Within r²SCAN, TaRe$_3$S$_4$Te$_4$ (R3m, No. 160) is found to have a unit-cell parameter a of 7.096 angstrom and a lattice parameter c of 18.45 angstrom. A silicon substitutional on gallium (Si$_\text{Ga}$) in Sr$_5$Ga$_2$Bi (Fmmm, No. 69) (site fraction 1/8) was studied in GGA-PBEsol, where its unit-cell parameter a equals 11.91 angstrom, its unit-cell parameter b equals 11.90 angstrom, its lattice parameter c equals 15.49 angstrom, its average distance from the impurity site to its closest neighbour equals 2.657 angstrom and its lattice volume change on a per-atom basis equals -0.697 %. La$_2$Ni$_2$AsP (P$\bar{6}$m2, No. 187) was studied in GGA-PBEsol, where its unit-cell parameter a equals 4.052 angstrom and its lattice parameter c equals 8.107 angstrom. Sc4CoSb (C2/c) was studied in r²SCAN, where its unit-cell parameter a equals 8.274 angstrom, its unit-cell parameter b equals 12.38 angstrom, its lattice parameter c equals 5.578 angstrom, its crystallographic density D$_x$ equals 4.578 g/cm3, its mean nearest-neighbour distance equals 2.675 angstrom and its β (conventional cell) equals 113.7 °. Within r²SCAN, a cadmium substitutional on scandium (Cd$_\text{Sc}$) in BaSc$_2$Te$_4$ (Cmcm, No. 63) (site fraction 1/8) is found to have a unit-cell parameter a of 4.384 angstrom, a unit-cell parameter b of 14.10 angstrom, a lattice parameter c of 14.79 angstrom, an average of the 6 shortest interatomic distances from the doping site of 3.060 angstrom and a lattice volume change on a per-atom basis of 0.596 %. In$_3$Al$_2$P$_3$Sb$_2$ (Imm2, No. 44) was studied in HSE06, where its unit-cell parameter a equals 4.233 angstrom, its unit-cell parameter b equals 4.233 angstrom, its lattice parameter c equals 29.92 angstrom, its crystallographic density D$_x$ equals 4.553 g/cm3, its mean nearest-neighbour distance equals 2.549 angstrom and its average distance between In and its 4 nearest neighbours equals 2.637 angstrom. MnPt$_7$Si$_2$ (I4/mmm, No. 139) was studied in r²SCAN (remark: not the ground state), where its unit-cell parameter a equals 3.951 angstrom, its lattice parameter c equals 19.59 angstrom, its crystallographic density D$_x$ equals 16.03 g/cm3, its mean nearest-neighbour distance equals 2.509 angstrom and its separation of the closest pair of atoms equals 2.426 angstrom. A bromine substitutional on selenium (Br$_\text{Se}$) (site 1 of 4) in In$_7$GaSe$_4$S$_4$ (P1, No. 1) (site fraction 1/8) was studied in r²SCAN+D3(BJ), where its unit-cell parameter a equals 3.910 angstrom, its unit-cell parameter b equals 6.797 angstrom, its lattice parameter c equals 17.10 angstrom, its average of the 3 shortest interatomic distances from the doping site equals 2.853 angstrom and its lattice volume change on a per-atom basis equals 0.294 %. A beryllium substitutional on palladium (Be$_\text{Pd}$) in δ-Pd$_2$Al$_3$ (P$\bar{3}$m1, No. 164) (site fraction 1/18) was studied in r²SCAN, where its unit-cell parameter a equals 4.217 angstrom, its lattice parameter c equals 5.135 angstrom, its average of the 11 shortest interatomic distances from the doping site equals 2.648 angstrom and its lattice volume change on a per-atom basis equals -0.523 %. Within r²SCAN, ordered Mg$_{0.25}$Zn$_{0.75}$Se (P$\bar{4}$3m, No. 215) is found to have a unit-cell parameter a of 5.737 angstrom. An antimony substitutional on aluminum (Sb$_\text{Al}$) in theta-Al$_2$Cu (I4/mcm, No. 140) (25% Sb doping) was studied in r²SCAN, where its unit-cell parameter a equals 6.150 angstrom, its lattice parameter c equals 5.076 angstrom, its average of the 15 shortest interatomic distances from the doping site equals 3.023 angstrom and its lattice volume change on a per-atom basis equals 11.13 %. Within GGA-PBEsol, a tungsten substitutional on iron (W$_\text{Fe}$) (next to 4 Fe and 4 Ga) in D03 Fe$_3$Ga (site fraction 1/24) is found to have a unit-cell parameter a of 5.696 angstrom, an average of the 8 shortest interatomic distances from the doping site of 2.542 angstrom and a lattice volume change on a per-atom basis of 1.585 %.